According to r2SCAN+SOC, p-type conduction in PdSmAs (No. 186) (remark: The undoped crystal's own electrons and holes change the coefficient by 10 μV/K or more up to 10²⁰ per cm³ at 300 K, up to 10²⁰ at 600 K and up to 10²¹ at 900 K, and the second set's often at heavier doping and lower temperature too. Those values, of which some even have their sign reversed, hang on the overlap, and on giving electrons and holes the same relaxation time. r2SCAN can close a real gap. In the DFT code and without spin-orbit coupling, HSE06 gives these bands no gap) has a highest power factor over relaxation time (300 K) of 3.1 ×10¹⁰ W/(m K² s), a highest power factor over relaxation time (600 K) of 7.1 ×10¹⁰ W/(m K² s) and a highest power factor over relaxation time (900 K) of 9.3 ×10¹⁰ W/(m K² s).
According to r2SCAN+SOC, conduction electrons in ordered ZnTe0.75Se0.25 (No. 215) has a highest power factor over relaxation time (300 K) of 3.1 ×10¹⁰ W/(m K² s), a highest power factor over relaxation time (600 K) of 8.8 ×10¹⁰ W/(m K² s) and a highest power factor over relaxation time (900 K) of 16 ×10¹⁰ W/(m K² s).
According to r2SCAN+SOC, holes in PtBe5 (F-43m) (remark: The undoped crystal's own electrons and holes change the coefficient by 10 μV/K or more up to 10¹⁹ per cm³ at 300 K, up to 10²⁰ at 600 K and up to 10²⁰ at 900 K, and the second set's often at heavier doping and lower temperature too. Those values hang on the gap, and on giving electrons and holes the same relaxation time. HSE06 gives these bands a gap of 0.31 eV) has a highest power factor over relaxation time (300 K) of 23 ×10¹⁰ W/(m K² s), a highest power factor over relaxation time (600 K) of 58 ×10¹⁰ W/(m K² s) and a highest power factor over relaxation time (900 K) of 83 ×10¹⁰ W/(m K² s).
At the r2SCAN+SOC level, conduction electrons in PbAgNd (No. 186) (remark: The undoped crystal's own electrons and holes change the coefficient by 10 μV/K or more up to 10²¹ per cm³ at 300 K, up to 10²¹ at 600 K and up to 10²¹ at 900 K, and the second set's often at heavier doping and lower temperature too. Those values hang on the overlap, and on giving electrons and holes the same relaxation time. r2SCAN can close a real gap. In the DFT code and without spin-orbit coupling, HSE06 gives these bands no gap) shows a highest power factor over relaxation time (300 K) of 4.0 ×10¹⁰ W/(m K² s), a highest power factor over relaxation time (600 K) of 12 ×10¹⁰ W/(m K² s) and a highest power factor over relaxation time (900 K) of 18 ×10¹⁰ W/(m K² s).
At the HSE06+SOC level, holes in Ba2Ta6O15(TeO3)2 (C2/m) shows a highest power factor over relaxation time (300 K) of 12 ×10¹⁰ W/(m K² s), a highest power factor over relaxation time (600 K) of 18 ×10¹⁰ W/(m K² s) and a highest power factor over relaxation time (900 K) of 20 ×10¹⁰ W/(m K² s).
According to r2SCAN+SOC, p-type conduction in CsZn2BO3Cl2 (No. 155) has a highest power factor over relaxation time (300 K) of 12 ×10¹⁰ W/(m K² s), a highest power factor over relaxation time (600 K) of 19 ×10¹⁰ W/(m K² s) and a highest power factor over relaxation time (900 K) of 21 ×10¹⁰ W/(m K² s).
At the r2SCAN+SOC level, electrons in rhombohedral Bi2Se3 (R-3m) (remark: The undoped crystal's own electrons and holes change the coefficient by 10 μV/K or more up to 10¹⁸ per cm³ at 300 K, up to 10¹⁹ at 600 K and up to 10¹⁹ at 900 K, and the second set's often at heavier doping and lower temperature too. Those values hang on the gap, and on giving electrons and holes the same relaxation time. r2SCAN usually makes a gap too narrow. HSE06 gives these bands a gap of 0.09 eV) shows a highest power factor over relaxation time (300 K) of 2.1 ×10¹⁰ W/(m K² s), a highest power factor over relaxation time (600 K) of 6.8 ×10¹⁰ W/(m K² s) and a highest power factor over relaxation time (900 K) of 12 ×10¹⁰ W/(m K² s).
At the HSE06+SOC level, p-type conduction in Mo3Ag2Te3O16 (No. 5) (remark: The holes are so heavy that they may hop rather than move in bands, which the calculation assumes) shows a highest power factor over relaxation time (300 K) of 3.9 ×10¹⁰ W/(m K² s), a highest power factor over relaxation time (600 K) of 4.2 ×10¹⁰ W/(m K² s) and a highest power factor over relaxation time (900 K) of 3.7 ×10¹⁰ W/(m K² s).